First-principles data

When vacancy-compensated Gd-doped Pca2₁ Hf0.5Zr0.5O2, Gd on 6.25% of cation sites and vacancies on 1.56% of O sites (fully relaxed, single Hf15Zr15Gd2O63 SQS) is calculated with r2SCAN+rVV10, the effective number of nearest neighbors of Gd is 6.4, the mean Gd bond length is 2.294 Å, the effective number of nearest neighbors of Hf is 6.7, the mean Hf bond length is 2.132 Å, the effective number of nearest neighbors of Zr is 6.6 and the mean Zr bond length is 2.142 Å. When HfO2:Gd,Ti (P21/c monoclinic), Gd on 12.5% and Ti on 6.25% of cation sites, compensating vacancies on 3.12% of O sites (fully relaxed, single Hf26Gd4Ti2O62 SQS) is calculated with r2SCAN+rVV10, the effective number of nearest neighbors of Gd is 6.4, the mean Gd bond length is 2.283 Å, the effective number of nearest neighbors of Hf is 6.5, the mean Hf bond length is 2.123 Å, the effective number of nearest neighbors of Ti is 5.3 and the mean Ti bond length is 1.957 Å. We ran r2SCAN+rVV10 on polar orthorhombic (Pca21) ZrO2 with Gd on 6.25% of the cation sites and compensating vacancies on 1.56% of the O sites (clamped to the polar phase's (111) plane at 0% biaxial strain, in its own lowest orientation, one quasi-random Zr30Gd2O63 cell) and found that its effective number of nearest neighbors of Gd is 6.9, its mean Gd bond length is 2.326 Å, its effective number of nearest neighbors of Zr is 6.6, its mean Zr bond length is 2.144 Å, its effective number of nearest neighbors of O is 3.4 and its mean O bond length is 2.149 Å. When polar orthorhombic (space group No. 29) Hf0.5Zr0.5O2 co-substituted with Gd (6.25% of cation sites) and Ge (3.12% of cation sites) plus compensating O-site vacancies (1.56% of O sites) (fully relaxed, single Zr15Hf14Gd2GeO63 SQS) is calculated with r2SCAN+rVV10, the effective number of nearest neighbors of Gd is 6.8, the mean Gd bond length is 2.295 Å, the effective number of nearest neighbors of Hf is 6.6, the mean Hf bond length is 2.128 Å, the effective number of nearest neighbors of Zr is 6.6 and the mean Zr bond length is 2.141 Å. When antipolar Pbca HfO2 co-doped with 3.12% Gd and 3.12% Sc on the cation sublattice and charge-compensated by 1.56% vacancies on the O sublattice (fully relaxed, single Hf30GdScO63 SQS) is calculated with r2SCAN+rVV10, the effective number of nearest neighbors of Gd is 6.9, the mean Gd bond length is 2.333 Å, the effective number of nearest neighbors of Hf is 6.7, the mean Hf bond length is 2.126 Å, the effective number of nearest neighbors of Sc is 6.8 and the mean Sc bond length is 2.170 Å. We ran r2SCAN+rVV10 on antipolar Pbca Hf0.5Zr0.5O2 co-doped with 6.25% Gd and 6.25% Sc on the cation sublattice and charge-compensated by 3.12% vacancies on the O sublattice (fully relaxed, single Hf14Zr14Gd2Sc2O62 SQS) and found that its effective number of nearest neighbors of Gd is 6.9, its mean Gd bond length is 2.320 Å, its effective number of nearest neighbors of Hf is 6.6, its mean Hf bond length is 2.126 Å, its effective number of nearest neighbors of Zr is 6.7 and its mean Zr bond length is 2.143 Å. We ran r2SCAN+rVV10 on non-polar orthorhombic HfO2 (space group Pbcn) co-doped with 6.25 cat.% Gd and 6.25 cat.% Ta (fully relaxed, single Hf28Gd2Ta2O64 SQS) and found that its effective number of nearest neighbors of Gd is 5.8, its mean Gd bond length is 2.255 Å, its effective number of nearest neighbors of Hf is 5.8, its mean Hf bond length is 2.080 Å, its effective number of nearest neighbors of Ta is 5.7 and its mean Ta bond length is 1.987 Å. When the antipolar Pbca phase of HfO2 with Gd and Nb substituted on 3.12% and 3.12% of the cation sites, respectively (fully relaxed, single Hf30GdNbO64 SQS) is calculated with r2SCAN+rVV10, the effective number of nearest neighbors of Gd is 6.8, the mean Gd bond length is 2.287 Å, the effective number of nearest neighbors of Hf is 6.8, the mean Hf bond length is 2.134 Å, the effective number of nearest neighbors of Nb is 6.6 and the mean Nb bond length is 2.050 Å. When Gd-doped tetragonal (P42/nmc) Hf0.5Zr0.5O2 with Gd on 6.25% of cation sites and compensating vacancies on 1.56% of O sites (on a (111) polar-phase template at -1% epitaxial strain, in its own energetically favored orientation, one Hf15Zr15Gd2O63 quasirandom configuration) is calculated with r2SCAN+rVV10, the effective number of nearest neighbors of Gd is 7.9, the mean Gd bond length is 2.352 Å, the effective number of nearest neighbors of Hf is 6.5, the mean Hf bond length is 2.124 Å, the effective number of nearest neighbors of Zr is 6.8 and the mean Zr bond length is 2.157 Å. We ran r2SCAN+rVV10 on antipolar orthorhombic (Pbca) ZrO2 with Gd on 3.12% of the cation sites, Ga on 3.12% of the cation sites and compensating vacancies on 1.56% of the O sites (stress-free, one quasi-random Zr30GdGaO63 cell) and found that its effective number of nearest neighbors of Gd is 6.9, its mean Gd bond length is 2.306 Å, its effective number of nearest neighbors of Zr is 6.7, its mean Zr bond length is 2.146 Å, its effective number of nearest neighbors of Ga is 4.9 and its mean Ga bond length is 1.966 Å. We ran r2SCAN+rVV10 on Gd-doped tetragonal (P42/nmc) HfO2 with Gd on 12.5% of cation sites and compensating vacancies on 3.12% of O sites (on a (111) polar-phase template at +2% epitaxial strain, in its own energetically favored orientation, one Hf28Gd4O62 quasirandom configuration) (remark: the tetragonal cell is distorted, and is tetragonal only on average) and found that its effective number of nearest neighbors of Gd is 7.8, its mean Gd bond length is 2.383 Å, its effective number of nearest neighbors of Hf is 6.5, its mean Hf bond length is 2.135 Å, its effective number of nearest neighbors of O is 3.4 and its mean O bond length is 2.157 Å. When anatase TiO2:Gd,F (1 Gd replacing Ti, 1 F replacing O, 8-formula-unit cell) (lowest in energy of the arrangements tried, relaxed to σij = 0, Cm space group) is calculated with r2SCAN+rVV10 (remark: not checked against measurements), the effective number of neighbours coordinating gadolinium is 5.7, the Δr_max(Gd) from the ideal site is 0.06 Å, the Δr_max(O) from the ideal site is 0.48 Å and the Δr_max(F) from the ideal site is 0.72 Å.